First-principles data

CaSc7V7O28(SO4) (Cm) by HSE06 => magnetic moment 0.00 μB per atom
hexagonal Al$_8$Th$_3$La (P6/mmm) by r2SCAN => magnetic moment 0.00 μB per atom
trigonal Cd$_8$Ag$_7$Cs (P$\bar{3}$1m) by r²SCAN+rVV10 => magnetic moment 0.00 μB per atom
orthorhombic In$_2$Pd$_3$P (Cmcm) by r2SCAN => magnetic moment 0.00 μB per atom
CrNb4O20SiV2 (Pm, no. 6) by r²SCAN+rVV10 => magnetic moment 0.00 μB per atom
tetragonal La$_5$Ba$_2$As$_2$Se$_3$S$_2$ (I4/mmm) by PBEsol => magnetic moment 0.00 μB per atom
RhTi4Te10 (C2/m) by r²SCAN+rVV10 => magnetic moment 0.00 μB per atom
Th3Ge5 (P-62m) by r2SCAN => magnetic moment 0.00 μB per atom
Y6ZrN6F2 (R-3m) by r2SCAN => magnetic moment 0.00 μB per atom
orthorhombic FeCaB$_4$ (Pbam) by r2SCAN => magnetic moment 0.00 μB per atom
cubic V$_{13}$Cs$_3$O$_{28}$F$_{12}$ (I$\bar{4}$3m) by r2SCAN => magnetic moment 0.00 μB per atom
orthorhombic PaCs$_2$O$_3$ (Cmcm) by r²SCAN+rVV10 => magnetic moment 0.00 μB per atom
orthorhombic ZnMgO$_2$ (Pmmn) by r²SCAN+rVV10 => magnetic moment 0.00 μB per atom
monoclinic TaHoPr$_2$N$_4$ (C2/c) by PBEsol (remark: 4f moments left out) => magnetic moment 0.00 μB per atom
Cd5(SH)2S3BrCl (Cm) by HSE06+D3 => magnetic moment 0.00 μB per atom
cubic ZnRhSb (Fm$\bar{3}$m) by r²SCAN+rVV10 => magnetic moment 0.00 μB per atom
tetragonal Al$_2$Rh$_3$Ta (P4/mmm) by r2SCAN => magnetic moment 0.00 μB per atom
trigonal Pt$_8$Rh$_4$Li$_6$Ge$_3$Si$_3$ (P$\bar{3}$m1) by r²SCAN+rVV10 => magnetic moment 0.00 μB per atom
cubic Pd$_3$NiSc$_4$ (Im$\bar{3}$m) by r2SCAN => magnetic moment 0.00 μB per atom
orthorhombic IrZrSi (Pnma) by PBEsol => magnetic moment 0.00 μB per atom
monoclinic Lu$_3$TbBr$_6$ (P2/m) by r²SCAN+rVV10 (remark: 4f moments left out) => magnetic moment 0.00 μB per atom
orthorhombic Zr$_2$Si$_3$As (Cmcm) by r2SCAN => magnetic moment 0.00 μB per atom
rhombohedral In$_3$SbTe$_4$ (R$\bar{3}$m) by r²SCAN+rVV10 => magnetic moment 0.00 μB per atom
Ni6Cr2O9 (P-31m) by HSE06 => magnetic moment 0.00 μB per atom